DFT results

With HSE06, we obtain for Cl on C's site next to N on C's site in 4H-SiC in P63mc (4H polytype, charge +1, spin 1/2, on the hexagonal site of C and the hexagonal site of C, about C1 symmetry, nucleus: Si with 3 C at 1.83 Å, 1 Cl at 2.43 Å and 2 Si at 2.64 Å, with the most spin) (remark: the isotropic part lacks core polarization) an isotropic hyperfine interaction with the ²⁹Si nucleus of -93.0 MHz and a ²⁹Si anisotropic hyperfine parameter b (with A∥ = a + 2b) of -44.1 MHz.